We ran GGA-PBE on a (110) slab of HfPtSi in No. 216 (4.3 Å film) and found that its ionization potential is 4.0 eV.
When a sheet of SnSe is calculated with r2SCAN meta-GGA, the ionization potential is 4.3 eV.
Measurements on Al2O3 (R-3c) find a mean surface energy of 1 J/m² (from equilibrium with liquid nickel, sessile drop). When a (0001) slab of α-Al2O3 in No. 167 (6.6 Å film) is calculated with GGA-PBE, the specific surface energy is 1.5 J/m^2.
We ran PBE+D3(BJ) on the (010) surface of GeSiO4 in Cmmm (15.3 Å film) and found that its ionization potential is 7.7 eV.
We ran SevenNet-0 (machine-learned potential) on Ca4OF6 in P42/nmc and found that its formation energy per atom is -3.7 eV per atom.
We ran GGA-PBEsol on a Cl_{S} center in FeIn2S4 in No. 141 (1 in 16) and found that its a-axis lattice constant is 7.442 Å, its lattice parameter c is 10.52 Å, its average distance from the dopant atom to the nearest neighboring atom is 2.329 Å and its change in average atomic volume is 0.691 %.
We ran GGA-PBEsol on a (010) slab of CoNiGeSi in No. 11 (6.5 Å film) and found that its DOS within ~0.2 eV of E_F is 0.726 states/eV per atom.
When a (010) slab of NbW2Mo2 in No. 8 (4.5 Å film) is calculated with GGA-PBE, the DOS within ~0.2 eV of E_F is 1.187 states/eV per atom.
We ran DFT-LDA on the (100) surface of Co2NiSi6 in Immm (5.6 Å film) and found that its DOS within ~0.2 eV of E_F is 0.503 states/eV per atom.
We ran revTPSS on a (11-20) slab of phase III KNO3 (11.0 Å film) (remark: doubtful: it includes the strain energy of another functional's geometry) and found that its specific surface energy is 0.1 J/m^2.
When a 2D sheet of WMo2Re2S10 in No. 8 (1 layer) is calculated with GGA-PBE, the ionization potential is 4.6 eV.
When a neutral V_{Se} center (site 1 of 3) in ordered NbS0.5Se1.5 in No. 156 (24-atom cell) is calculated with PBE+D3(BJ) (remark: doubtful), the DOS within ~0.4 eV of E_F is 0.564 states/eV per atom.
When Hf3Zr3O2 in P321 is calculated with GGA-PBEsol, the DOS within ~0.4 eV of E_F is 0.613 states/eV per atom.
We ran AM05 on V3SnO8 in No. 71 and found that its net magnetization is 0.2 μB/atom.
We ran GGA-PBEsol on a (110) slab of LiAsSe2 in No. 12 (16.2 Å film) (remark: doubtful: the cells may differ in a second way, such as a distortion that only some of them made, so their differences needn't come from the stated change) and found that its specific surface energy is 0.1 J/m^2.
We ran GGA-PBE on a neutral V_{Ga} center (next to 3 N) in Ga4N2PAs in No. 156 (32-atom cell) and found that its mean outward relaxation of the nearest neighbours around the defect is 0.233 Å and its maximum change in position of a host atom is 0.424 Å.
When ordered AlAs0.75P0.25 in No. 6 is calculated with GGA-PBE, the a-axis lattice constant is 4.009 Å, the b-axis lattice constant is 8.027 Å, the lattice parameter c is 5.667 Å, the density is 3.311 g cm⁻³, the nearest-neighbor distance averaged over all atoms is 2.436 Å and the mean bond length at the P site for 4-fold coordination is 2.406 Å.
As measured, Sb (rhombohedral, R-3m) has a work function of 4.6 eV. When a (11-20) slab of rhombohedral Sb (19.5 Å film) is calculated with GGA-PBEsol, the work function is 4.4 eV.
We ran r2SCAN meta-GGA on SnHfSi2O8 in No. 44 and found that its volume is 10 Å3/atom.
We ran GGA-PBE on the (100) surface of Ti3Nb in I4/mmm (4.0 Å film) and found that its DOS within ~0.2 eV of E_F is 1.459 states/eV per atom.
We ran GGA-PBE on a (001) slab of FeSi-type MnSi (4.5 Å film) and found that its specific surface energy is 2.0 J/m^2.
We ran MACE-MPA-0 (machine-learned potential) on Zr10SiAsSb6 in No. 162 and found that its aggregate shear-wave velocity V_S is 3.108 km s⁻¹ and its Debye temperature derived from elastic moduli is 371.5 K.
When a N_{S} center (next to 1 Hf and 2 Sn) in ordered Hf0.5Ti0.5SnS4 in No. 12 (6.25% N) is calculated with GGA-PBEsol, the a-axis lattice constant is 12.45 Å, the b-axis lattice constant is 7.175 Å, the lattice parameter c is 6.915 Å, the ⟨d⟩ from the doped site to its 3 NNs is 2.091 Å and the change in average atomic volume is -3.008 %.
We ran r2SCAN meta-GGA on a sheet of ZrTiP2Cl2 (remark: doubtful) and found that its conduction band minimum below the vacuum level is 4.8 eV.